Simulation summary

When the dissociation of Al(N(CH₃)₂)3Cl* into Al(N(CH₃)₂)2Cl* and N(CH₃)₂* on Al-terminated Al₃Ti(110) is calculated with rev-vdW-DF2, the breaking Al-N bond distance at the TS is 2.88 Å, the TS imaginary mode frequency with a frozen slab (absolute value) is 73 cm-1, the net atomic Bader charges summed over the adsorbate in the transition state is -1.63 e and the E_ZPE(TS) − E_ZPE(IS) is -0.07 eV.